Computed values

* intermetallic YZn$_{2}$Ga$_{2}$ [I4/mmm, No. 139]: DFT (LDA) N(E) within ~0.2 eV of E$_{F}$ 0.242 states/eV per atom
* cesium vanadium selenide CsVSe$_{3}$ [C222$_{1}$, No. 20]: r2SCAN+SOC (remark: doubtful: it includes the strain energy of another functional's geometry) E$_{f}$ -1.03 eV/atom
* zirconium titanium vanadium nitride ZrTi$_{2}$VN$_{4}$ [R-3m, No. 166]: vdW-DF-cx N(E) within ~0.2 eV of E$_{F}$ 0.474 states/eV per atom
* Al$_{3}$In$_{3}$Se$_{2}$Te$_{4}$ [Cm, No. 8]: HSE06+D3 volume 32.4 Å^3/atom
* (100) ordered Cd$_{0.2}$Zn$_{0.8}$S surface [Imm2, No. 44], 3.8-Å-thick slab: DFT-PBEsol VBM depth below vacuum 6.07 eV
* intermetallic Ca$_{8}$Zn$_{6}$CdIn [Cmmm, No. 65]: WC (remark: doubtful: it includes the strain energy of another functional's geometry) mixing energy relative to Ca$_{4}$Zn$_{3}$In and Ca$_{4}$Zn$_{3}$Cd in the I4/mmm structure 0.100 meV per atom
* calcium lanthanum iron oxide Ca$_{2}$LaFeO$_{6}$ [R-3, No. 148]: DFT (LDA) (remark: not the ground state) maximum site-projected spin moment 2.232 μB
* Cs2HgF4 [I4/mmm]: N12-SX computed electronic band gap 3.55 eV